Calculated properties

Calculations on PdPt3W2 (Pmm2) with DFT (PBEsol) yield a density of states within about 0.4 eV of the Fermi level of 0.518 states/eV per atom.
Calculations on a neutral Sn-on-In antisite in BaPt2InSn (P-1) (30-atom cell) with hybrid DFT (HSE06) yield a density of states within about 0.4 eV of the Fermi level of 0.444 states/eV per atom.
With hybrid DFT (HSE06), we obtain for the neutral Zr_Sb defect in AlC2SbZr4 (P-6m2) (32 atoms per supercell) a density of states within about 0.4 eV of the Fermi level of 0.409 states/eV per atom.
With DFT (r2SCAN), we obtain for Hg substituting for In in Ti3Ir4In (P4/mmm) (1 in 4) a density of states within about 0.4 eV of the Fermi level of 0.564 states/eV per atom.
With hybrid DFT (HSE06), we obtain for the Ni_Si defect (9-fold site) in Si3Ta5 (Fmmm) (1 out of 12) a density of states within about 0.4 eV of the Fermi level of 0.224 states/eV per atom.
With DFT (PBEsol), we obtain for In3Ru2Sc3 (P-62m) a density of states within about 0.4 eV of the Fermi level of 0.693 states/eV per atom.
With DFT (r2SCAN), we obtain for As2CoLaRh (P4/nmm) a density of states within about 0.4 eV of the Fermi level of 0.506 states/eV per atom.
Calculations on the neutral Ti_Te defect (next to 2 Ni and 2 Ti) in Ni2Te3Ti (P2_1/m) (24 atoms per supercell) with DFT (LDA) yield a density of states within about 0.4 eV of the Fermi level of 0.819 states/eV per atom.
Calculations on AlGaO2Sr6 (Fm-3m) with HSE12 yield a density of states within about 0.4 eV of the Fermi level of 0.552 states/eV per atom and a highest zone-centre vibration of the computed cell of 295.7 cm⁻¹.
Calculations on Y4ScSiTe5 (C2/m) with DFT (PBEsol) yield a density of states within about 0.4 eV of the Fermi level of 0.244 states/eV per atom and an energy of mixing from Sc5SiTe5 and Y5SiTe5 in the C2/m structure of 20.88 meV/atom.
With hybrid DFT (HSE06), we obtain for SnTe2 (I4/mmm) a density of states within about 0.4 eV of the Fermi level of 0.491 states/eV per atom.
With optB88-vdW, we obtain for the neutral V_Hf defect (next to 5 Co, 7 Cr and 4 Hf) in CoCrHf (Amm2) (36 atoms per supercell) a density of states within about 0.4 eV of the Fermi level of 1.157 states/eV per atom.
With DFT (PBEsol), we obtain for the Cu_Ir defect (14-fold site) in Al4Ir2NiRu (P4mm) (1 out of 8) a density of states within about 0.4 eV of the Fermi level of 0.323 states/eV per atom.
Calculations on Ti4WAl2C3 (R3m) with AM05 yield a density of states within about 0.4 eV of the Fermi level of 0.353 states/eV per atom.
With DFT (r2SCAN), we obtain for the neutral V_Pd defect (5-fold site) in InLa2Pd3Sn4 (P-4m2) (30 atoms per supercell) a density of states within about 0.4 eV of the Fermi level of 0.425 states/eV per atom.
Calculations on the Cr_Fe defect (next to 3 Fe and 5 Si) in Fe2Si (P-3m1) (1 out of 24) with DFT (PBEsol) (remark: doubtful) yield a density of states within about 0.4 eV of the Fermi level of 0.701 states/eV per atom, a spin polarisation near the Fermi level of 22.27 %, a net spin moment of the cell of 22 μB and a largest spin moment on one atom of 2.552 μB.